Calculations on a surface O atom (bonded to 3 Zr, and to Si of the adsorbate; 0.6 Å below the adsorbate-free surface's top heavy atom) beside intact adsorbed Si(nPr)Cl3 on hydroxylated (-111) surface of monoclinic ZrO2 with 4.5 bridging OH groups per nm² (adsorbed at a surface density of 0.75 × 10¹⁴ per cm²) with r2SCAN on r2SCAN+rVV10 geometries (remark: partly dissociated, with a bond stretched by over 18%; at best metastable, as a reacted form is lower; a bond of the surface opens) yield a Bader charge of O (ground state) of -1.51 e and a Bader charge of O (with the core hole, counting its charge) of -0.92 e.